Computed values

formula	case	functional	remark	result
gas-phase reaction TiF3(OH) → TiF3 + OH	-	ωB97M(2)//PBE0-D3(BJ)	not checked against measurements	bond-breaking enthalpy at 298 K 445.6 kJ mol⁻¹
the gas-phase reaction V(O)Et3 → V(O)Et2 + Et	-	ωB97M-V//PBE0-D3(BJ)	-	bond-breaking enthalpy at 298 K 186.3 kJ mol⁻¹; Gibbs energy change on reaction at 298 K and 1 bar 137 kJ mol⁻¹; Gibbs energy change on reaction at 500 K and 1 bar 102 kJ mol⁻¹; Gibbs energy change on reaction at 700 K and 1 bar 67 kJ mol⁻¹
gas-phase reaction PH2(tBu) → PH2 + tBu	-	ωB97M(2)//PBE0-D3(BJ)	-	bond-breaking enthalpy at 298 K 284.2 kJ mol⁻¹
gas-phase reaction FeCpCl(CO)2 → FeCpCl(CO) + CO	-	ωB97M-V//PBE0-D3(BJ)	this method missed its lab check; unsure, as CCSD(T) disagrees; a ground state's spin is unsure	bond-breaking enthalpy at 298 K 80.2 kJ mol⁻¹; Gibbs energy change on reaction at 298 K and 1 bar 27 kJ mol⁻¹; Gibbs energy change on reaction at 500 K and 1 bar -9 kJ mol⁻¹; Gibbs energy change on reaction at 700 K and 1 bar -45 kJ mol⁻¹
gas-phase reaction TiF4(AsH3) → TiF4 + AsH3	-	ωB97M(2)//PBE0-D3(BJ)	not checked against measurements	bond-breaking enthalpy at 298 K 12.9 kJ mol⁻¹
the gas-phase reaction BMe3(SMe2) → BMe3 + Me2S	-	r2SCAN-D4//PBE0-D3(BJ)	this method missed its lab check	bond-breaking enthalpy at 298 K 35.3 kJ mol⁻¹
gas-phase reaction Ta(NMe2)2 → Ta(NMe2) + NMe2	-	PBE0-D3(BJ)	not checked against measurements	bond-breaking enthalpy at 298 K 386.4 kJ mol⁻¹; entropy of reaction at 298 K and 1 bar 184 J/(mol K)
the gas-phase reaction CoCl2(thf) → CoCl2 + THF	thf: tetrahydrofuran	r2SCAN-D4//PBE0-D3(BJ)	this method missed its lab check	bond-breaking enthalpy at 298 K 87.9 kJ mol⁻¹
the gas-phase reaction BMe(OH)2 → BMe(OH) + OH	-	CCSD(T)//PBE0-D3(BJ)	not checked against measurements	bond-breaking enthalpy at 298 K 614.8 kJ mol⁻¹
gas-phase reaction Sn(NH2)4 → Sn(NH2)3 + NH2	-	ωB97M(2)//PBE0-D3(BJ)	not checked against measurements	bond-breaking enthalpy at 298 K 314.6 kJ mol⁻¹
gas-phase reaction LaCl2(NMe2) → LaCl2 + NMe2	-	PBE0-D3(BJ)	not checked against measurements	bond-breaking enthalpy at 298 K 355.8 kJ mol⁻¹; entropy of reaction at 298 K and 1 bar 171 J/(mol K)
gas-phase reaction CoCp(CO)(NH3) → CoCp(CO) + NH3	-	r2SCAN-D4//PBE0-D3(BJ)	this method missed its lab check; a ground state's spin is unsure	bond-breaking enthalpy at 298 K 50.5 kJ mol⁻¹
the gas-phase reaction SeH(SiH3) → SeH + SiH3	-	ωB97M(2)//PBE0-D3(BJ)	-	bond-breaking enthalpy at 298 K 322.5 kJ mol⁻¹
gas-phase reaction SiCl3(acac) → SiCl2(acac) + Cl	acac: acetylacetonato	r2SCAN-D4//PBE0-D3(BJ)	-	bond-breaking enthalpy at 298 K 275.7 kJ mol⁻¹
gas-phase reaction SnCl3(SH) → SnCl3 + SH	-	ωB97M-V//PBE0-D3(BJ)	not checked against measurements	bond-breaking enthalpy at 298 K 280.8 kJ mol⁻¹; Gibbs energy change on reaction at 298 K and 1 bar 238 kJ mol⁻¹; Gibbs energy change on reaction at 500 K and 1 bar 208 kJ mol⁻¹; Gibbs energy change on reaction at 700 K and 1 bar 178 kJ mol⁻¹
gas-phase reaction In(tBu)Cl2 → InCl2 + tBu	-	r2SCAN-D4//PBE0-D3(BJ)	not checked against measurements	bond-breaking enthalpy at 298 K 188.8 kJ mol⁻¹
the gas-phase reaction GeCpMe3 → GeCpMe2 + Me	-	ωB97M(2)//PBE0-D3(BJ)	-	bond-breaking enthalpy at 298 K 340.3 kJ mol⁻¹
gas-phase reaction Ga(triaz)3 → Ga(triaz)2 + triaz	triaz: 1,3-diisopropyltriazenido	ωB97M-V//PBE0-D3(BJ)	not checked against measurements	bond-breaking enthalpy at 298 K 367.9 kJ mol⁻¹; Gibbs energy change on reaction at 298 K and 1 bar 295 kJ mol⁻¹; Gibbs energy change on reaction at 500 K and 1 bar 244 kJ mol⁻¹; Gibbs energy change on reaction at 700 K and 1 bar 193 kJ mol⁻¹
the gas-phase reaction BCl3(OH2) → BCl3 + H2O	-	CCSD(T)//PBE0-D3(BJ)	-	bond-breaking enthalpy at 298 K 20.9 kJ mol⁻¹
gas-phase reaction SiH3Me → SiH2Me + H	-	ωB97M-V//PBE0-D3(BJ)	-	bond-breaking enthalpy at 298 K 390.9 kJ mol⁻¹; Gibbs energy change on reaction at 298 K and 1 bar 353 kJ mol⁻¹; Gibbs energy change on reaction at 500 K and 1 bar 326 kJ mol⁻¹; Gibbs energy change on reaction at 700 K and 1 bar 299 kJ mol⁻¹
gas-phase reaction WCp(CO)2(NO) → W(CO)2(NO) + Cp	-	r2SCAN-D4//PBE0-D3(BJ)	not checked against measurements	bond-breaking enthalpy at 298 K 529.7 kJ mol⁻¹
gas-phase reaction ZnCl(NH2) → Zn(NH2) + Cl	-	ωB97M(2)//PBE0-D3(BJ)	-	bond-breaking enthalpy at 298 K 448.2 kJ mol⁻¹
gas-phase reaction In(OH)2 → In(OH) + OH	-	r2SCAN-D4//PBE0-D3(BJ)	not checked against measurements	bond-breaking enthalpy at 298 K 187.4 kJ mol⁻¹
the gas-phase reaction Zr(SiCl3)(NMe2)3 → Zr(NMe2)3 + SiCl3	-	CCSD(T)//PBE0-D3(BJ)	not checked against measurements	bond-breaking enthalpy at 298 K 328.6 kJ mol⁻¹